non-crystalline InGaZnO4 formed by cooling at 270 kelvin per picosecond, O atom (neighbours In at 2.03 Å (which has 5 O), In at 2.04 Å (5 O), In at 2.36 Å (6 O); 3.99 Å from the defect) at an O vacancy (charge 0; the missing O was bonded to 1 In, 1 Ga and 2 Zn; nearest metals In at 1.6 Å, Zn at 1.8 Å, Ga at 2.3 Å, Zn at 2.8 Å and Ga at 3.4 Å) by r²SCAN (remark: not checked against measurements; a learned potential made the glass; with the core hole its sign may differ) → initial-state O 1s binding-energy shift (relative to its element's mean in the defect-free film) -0.95 eV, initial-state O 1s binding-energy shift (relative to the same atom without the defect) -0.43 eV